Computed values

K3CeP2S8 [P21/c] by r2SCAN+rVV10 => E_form -1.26 eV per atom
LaCuZn [Pnma] by r2SCAN meta-GGA => DOS at EF 0.57 per eV per atom
Ni3AlGe [P-1] by r2SCAN meta-GGA => real part of the dielectric constant at a wavelength of 633 nm -2.8, imaginary part of the dielectric constant at a wavelength of 633 nm 17
C18H20N2S2 [P-1] by r2SCAN+rVV10 => calculated bandgap energy 2.74 eV